Compound  Space group  System  Functional  Work function [eV]
(110) tetragonal Mg3La4Y surface  P4/mmm, No. 123  10.9 Å film  HSEsol  2.96
(100) tetragonal YRh2Ga2 surface  P4/nmm, No. 129  8.4 Å film  HISS  3.94